DFT results

| Compound | Space group | Theory | Remark | E_mix (ref. Ba2SrTi3O9 and Ba2SrHf3O9, both Cmmm) [meV/atom] |
|---|---|---|---|---|
| Ba2SrHfTi2O9 | Cmmm | rSCAN | doubtful: it includes the strain energy of another functional's geometry | 9.373 |
| orthorhombic Ba2SrHf2TiO9 | Cmmm | DFT (PBEsol) | doubtful: the cell and its end members may not have kept one structure | 5.334 |